DFT results

Task: estimate the r2SCAN+D3(BJ) result for C14H10N4O4 [P-1] (-0.8% uniaxial strain along [100]).
Answer: distance from carbon to the furthest atom in its first coordination sphere 1.425 Å